First-principles data

p(2×2)-O/Ir(111) (0.25 ML, fcc hollow), surface Ir atom (bonded to 9 Ir, and to Cl of the adsorbate; 1.2 Å below the adsorbate-free surface's top heavy atom; one of 2 alike) beside reacted GaCl3 (split into Cl2Ga (on Ir) and Cl (on Ir)), adsorbed at an areal density of 0.98/nm² | PBEsol ΔSCF on r²SCAN+rVV10 geometries (remark: its lab check passed, but had no case like this; other products may be lower) | core-level Ir 4f7/2 binding energy (from the Fermi level, calibrated to one measured line) 60.46 eV | core-level Ir 4f7/2 binding-energy shift (relative to the substrate's own line) -0.35 eV